Formula  System  Theory  Remark  Arrhenius activation energy Ea,des for desorption of the intact molecule, T = 250 °C [eV]  log10 of the pre-exponential factor for molecular desorption in s⁻¹ at 250 °C  lg(k_des/s⁻¹), molecular desorption, T = 150 °C  lg(k_des/s⁻¹), molecular desorption, T = 250 °C
amorphous SiO2 with 4.1 OH per nm²  bis(2,4-dimethylpentadienyl)ruthenium adsorbed on a full inhibitor layer of (dimethylamino)trimethylsilane (bound by SiMe3(NMe2) + H* → SiC3H9* + C2H7N; 2.8 per nm²), less one molecule per cell,, 1.45 nm² cell  transition-state theory on r²SCAN+rVV10  not checked against measurements; one patch of a glass that a learned potential made; the slab has a lower form; with estimated vibrations  0.64  18.9  11.3  12.8